Within MACE-MPA-0+D3(BJ) (machine-learned potential), Ga<sub>7</sub>AlTeSe<sub>7</sub> (space group P3m1) (+1% strain applied along the [1-100] axis) is found to have a volume per atom of 25.3 Å³/atom. Sr<sub>3</sub>CaSe<sub>4</sub> (space group Pm-3m) (under +3.38% shear between [110] and [001]) was studied in HSE06@PBE, where its theoretical min. direct gap equals 3.006 eV. Ba2TaSnO6 (space group P4/mmm) was studied in DFT (r2SCAN), where its volume per atom equals 14.5 Å³/atom. Within GW (G0W0 from HSE06), Na<sub>4</sub>AlGa<sub>3</sub>O<sub>8</sub> (space group P1) (lattice fixed to that of Cu<sub>4</sub>AlGa<sub>3</sub>O<sub>8</sub>) is found to have a theoretical min. direct gap of 6.775 eV.